Calculated properties

According to DFT (PBE), Sr2ZrSnO6 (space group I4/m) has an E_mix (ref. SrSnO3 and SrZrO3, both I4/mcm) of -17.92 meV atom⁻¹.